We ran r2SCAN+rVV10 on a neutral Se atom on As's site in clean InAs(110) (1.57 nm² cell) and found that its ⟨d(Se–host)⟩ for the bonds of Se in the top atomic layer is 2.69 Å, its mean distance from Se in the second atomic layer to its bonded host neighbours is 2.74 Å, its d_mean of the Se–host bonds, Se in the 3rd atomic layer is 2.77 Å, its fourth-layer mean Se–host bond length is 2.74 Å and its mean distance from selenium in the sixth atomic layer to its bonded host neighbours is 2.74 Å.